DFT results

crystal; space group; functional; E_f [eV/atom]
MoWN2; Pnnm; DFT-LDA; -0.75